First-principles data

Crystal & Space group & System & Theory & Remark & Result \\
\hline
hafnium zirconate & Pc & pair made of a titanium dopant on a hafnium site and hydrogen in an interstitial position (Ti$_{Hf}$–H$_{i}$), polar orthorhombic phase, Hf and Zr in alternate (001) planes, charge 0, spin 1/2, about C1 symmetry, nucleus: O with 1 Ti at 2.08 Å, 2 Zr at 2.12 to 2.23 Å and 1 Hf at 2.22 Å, 2.08 Å from the atom with the most spin & PBEsol on HSE06 geometries & - & ¹⁷O hyperfine coupling (A$_{xx}$ + A$_{yy}$ + A$_{zz}$)/3 2.66 MHz; uniaxial hyperfine constant b of the oxygen-17 nucleus (A∥ = a + 2b) -1.69 MHz; ¹⁷O NQCC -1.29 MHz; spin-up minus spin-down electron count in the atom's Voronoi cell 0.008 electrons \\
Al(CH$_{3}$)$_{3}$* ⟶ Al(CH$_{3}$)$_{2}$* + CH$_{3}$* on Al/Ir-terminated IrAl(110) with an Cl areal density of 7.8 atoms per nm² & - & surface cell area 1.02 nm² & rev-vdW-DF2 & this method missed its lab check on clean surfaces' barriers; the layer rearranges into a higher form than its reference, and a lower one may exist; only an estimate, as no saddle converged & E$_{a}$ of the reverse step, with the products adsorbed apart as the reference 0.39 eV \\
amorphous SiO$_{2}$ surface with F at an areal density of 4.1 atoms/nm² & - & N atom (bonded to 2 C and Hf; N-C 1.44 to 1.46 Å, N-Hf 2.03 Å) of intact adsorbed HfCp(NMe2)3, adsorbate coverage of 0.69 per nm² & r2SCAN+rVV10 & one small patch, and a learned potential made the glass; the surface is metastable, as it has a lower form & z coordinate relative to the highest non-hydrogen atom of the slab without adsorbate 1.9 Å \\
clean wurtzite ZnO(10-10) & - & surface Zn atom (bonded to 3 O, and to Cl of the adsorbate; 0.1 Å above the adsorbate-free surface's top heavy atom) beside reacted SiMe3Cl (split into C3H9Si (on O) and Cl (on Zn)), adsorbate coverage of 0.75 per nm² & HSE06 ΔSCF on r2SCAN+rVV10 geometries & its lab check passed, but had no case like this; its calibration, in a metal, may not carry over; other products may be lower & Zn 2p3/2 core-level binding energy (CLBE, from the surface's pre-adsorption vacuum level, aligned to one measured peak) 1027.22 eV \\
clean (001) surface of monoclinic HfO$_{2}$ & - & ordered monolayer of the sulfonic acid C10H5F17O3S (R-SO3H → RSO3* + H*, R = 1H,1H,2H,2H-perfluorodecyl, H* on a surface anion), 3.79 molecules/nm², 1 per cell & rev-vdW-DF2 & this kind of calculation missed its lab check & SAM thickness (uncoated surface's top atom to molecules' top atom, H atoms excluded) 14.6 Å \\
amorphous In-Zn mixed oxide with a molar In-to-Zn ratio of 2:1 & - & Zn atom (bonded to 4 O at 1.88 to 1.98 Å), defect-free, melt-quenched sample 8 & r2SCAN with semicore states & such values missed their lab check; a learned potential made the glass; the sign means little, as η is near 1 & ⁶⁷Zn NQCC (C_Q) 15.5 MHz \\
bare TiN(100) surface & - & surface Ti atom (bonded to 5 N, and to Si of the adsorbate; level with the adsorbate-free surface's top heavy atom) beside the adsorbed product of the step Si2H6 → SiH3* + SiH3*, adsorbate coverage of 0.86 per nm² & RPBE ΔSCF on r2SCAN+rVV10 geometries & its lab check passed, but had no case like this; the product may have lower forms & XPS chemical shift of Ti 2p3/2 from the substrate component -0.09 eV \\
Mo/o-Hf$_{0.5}$Zr$_{0.5}$O$_{2}$/Mo stack in short circuit ((001)-oriented Pca2_1 film, (110)-oriented metal) & - & 8 cation planes thick, ordered alloy, bcc Mo strained to fit the film, abrupt single-domain model, polarization counted from cubic fluorite, with Zr in place of all the outermost cations at its top interface, polarized toward the top interface, planes counted from the interface that the polarization points away from & r2SCAN+rVV10 & not checked against measurements & N(E$_{F}$) in cation plane 7 0.0067 per eV per cation; N(E$_{F}$) in cation plane 8 0.14 per eV per cation \\